Computed values

Na4PbO4 (space group P-1) by r²SCAN → formation energy -1.43 eV/atom